With HISS, we obtain for a Ba₃LaAg₄(110) slab (space group P4/mmm) (thickness t = 5.6 Å) an average DOS within approximately ±0.2 eV of the Fermi level of 0.693 states/eV per atom.
Calculations on an ultrathin sheet of InBiS (space group C2/m) (thickness of 2 layers) with r2SCAN+D3(BJ) yield a cleavage energy Ecl of 0.36 J m-2.
Calculations on a Ca substitutional on Ti in Ti₂Ag (space group I4/mmm) (sublattice concentration 1/18) with r2SCAN yield an average DOS within approximately ±0.4 eV of the Fermi level of 0.663 states/eV per atom.
Calculations on the neutral K vacancy (site 2 of 2) in K₂YScTe₄ (space group P2/m) (vs. pure elements, 32 atoms/cell) with TM (remark: doubtful: it includes the strain energy of another functional's geometry) yield an E_f of 2.64 eV.
With HSE12, we obtain for an AgCu₃(110) slab (space group P4/mmm) (thickness t = 7.6 Å) (remark: doubtful) an average DOS within approximately ±0.2 eV of the Fermi level of 0.174 states/eV per atom.
Calculations on the (100) surface of LaPdZn2Si (space group Imm2) (8.5 Å film) with HSE06 yield an average DOS within approximately ±0.2 eV of the Fermi level of 0.357 states/eV per atom.
With r2SCAN+SOC, we obtain for the (101) surface of Ta3WMo2 (space group P4/mmm) (12.1 Å film) a calculated energy band gap of 0.00 eV.
With WC, we obtain for the (11-20) surface of Rb2RhF6 (space group P-3m1) (5.9 Å film) a maximum site-projected spin moment of 0.639 Bohr magnetons.
Calculations on Ba₂SrIn (space group P4mm) with r2SCAN yield a unit-cell edge length a of 4.213 Å and a lattice parameter c of 11.21 Å.
With BLYP, we obtain for pyrite-type palladium dinitride (remark: doubtful: it includes the strain energy of another functional's geometry) a formation energy from the elements of 0.69 eV atom⁻¹.
With PBEsol, we obtain for a Ga substitutional on Cd (site 1 of 3) in Cd₃HgZnS₅ (space group P1) (sublattice concentration 1/9) an energy of substitution of 0.54 eV.
Calculations on a gadolinium orthoaluminate perovskite(100) slab (thickness t = 5.3 Å) with r2SCAN yield a maximum site-projected spin moment of 6.912 Bohr magnetons.
In the lab, undoped AgAlS2 (chalcopyrite, I-42d) shows a band gap of 3.13 eV. Calculations on a Ca substitutional on Ag in silver thioaluminate (AgAlS₂) (space group P3m1) (sublattice concentration 1/9) with LDA yield a calculated largest eigenvalue gap in the neighborhood of the Fermi level of 1.236 eV and a calculated energy of the lowest unoccupied state relative to the highest occupied state of 0.000 eV.
Calculations on As substituting for P (next to 2 Pd and 2 Si) in PdSi2P3 (space group Imm2) (1 in 15) with optB86b-vdW yield an average DOS within approximately ±0.4 eV of the Fermi level of 0.152 states/eV per atom.
Calculations on Cr4Fe (space group C2/m) with HSE06 yield a total magnetic moment per atom of 0.54 Bohr magnetons per atom.
Calculations on a MgPb₂Se₃(10-10) slab (space group P-3m1) (thickness t = 10.8 Å) with optB86b-vdW yield a conduction band minimum below the vacuum level of 3.92 eV.
Calculations on AgBS₂ (space group R3c) with mBEEF yield an optical absorption threshold at 10 per micron of 2.736 eV, a 589 nm reflectivity of 20.34 %, a n at 589 nm of 2.643, an extinction coefficient k at 589 nm of 0.003, a n at 193 nm of 2.291 and an extinction coefficient k at 193 nm of 1.090.
Calculations on Ti6RuSi11 (space group P1) (close pair) with r2SCAN yield an average DOS within approximately ±0.4 eV of the Fermi level of 0.452 states/eV per atom.
With PBEsol, we obtain for a Ti₃Au₅(110) slab (space group P4/mmm) (thickness t = 7.2 Å) an electron work function of 4.59 eV.
Calculations on the (100) surface of BaRu2Ge2 (space group Fddd) (6.3 Å film) with PBEsol yield an electron work function of 3.80 eV.
With PBEsol, we obtain for a RuNi₃Cu₂(11-20) slab (space group P3m1) (thickness t = 5.1 Å) an average DOS within approximately ±0.2 eV of the Fermi level of 1.558 states/eV per atom, an electron spin polarization in an energy window around EF of -47.26 % and a maximum site-projected spin moment of 0.744 Bohr magnetons.
With PBEsol, we obtain for the neutral Pd vacancy in Rh₂Pd (space group P-3m1) (supercell of 27 atoms) an average DOS within approximately ±0.4 eV of the Fermi level of 1.533 states/eV per atom.
With HSE06, we obtain for a Pb substitutional on Al (site 2 of 2) in Zr₈Al₄CN₃ (space group P-3m1) (sublattice concentration 1/12) an energy of substitution of 0.38 eV.
With vdW-DF3-opt2, we obtain for a NbWMo₂(010) slab (space group Immm) (thickness t = 9.0 Å) an average DOS within approximately ±0.2 eV of the Fermi level of 0.732 states/eV per atom.
With r2SCAN, we obtain for the (001) surface of V2Pt (space group Fmmm) (17.6 Å film) an average DOS within approximately ±0.2 eV of the Fermi level of 1.277 states/eV per atom.
With LDA, we obtain for a VCr₃(001) slab (space group Cmcm) (thickness t = 6.0 Å) an average DOS within approximately ±0.2 eV of the Fermi level of 1.334 states/eV per atom.
Calculations on a neutral Ge interstitial in Ca3PdGe3 (space group Cmcm) (28-atom cell, from the pure elements) with MACE-MPA-0 (machine-learned potential) yield an E_f of 1.01 eV.
Calculations on a neutral Br-on-Cl antisite defect in Cs₄HClBr₂ (space group P2/m) (vs. pure elements, 32 atoms/cell) with PET-OMat-S (machine-learned potential) yield an E_f of 0.46 eV.
When bulk GeTe (R3m) is measured, the optical gap is 0.8 eV (crystalline, approximate absorption edge, probably Burstein-shifted above the true gap). Calculations on a (100) slab of germanium(II) telluride (GeTe) (space group P4/m) (thickness t = 11.1 Å) with vdW-DF3-opt2 yield a calculated energy band gap of 0.44 eV.
Calculations on MgAgCu₂ (space group I-4m2) with MACE-MPA-0 (machine-learned potential) yield an elastic constant C44 of 50.19 GPa and a Poisson's ratio νH in the Hill approximation of 0.383.
Calculations on an IrCo₄Al₅(110) slab (space group P4/mmm) (thickness t = 4.1 Å) with HSE06 (remark: doubtful: it includes the strain energy of another functional's geometry) yield a surface energy of 2.57 J m-2.
With PBEsol, we obtain for the neutral Si vacancy (site 3 of 3) in SnGe₁₂Si₃ (space group P3m1) (vs. pure elements, 64 atoms/cell) (remark: doubtful) an E_f of 1.88 eV.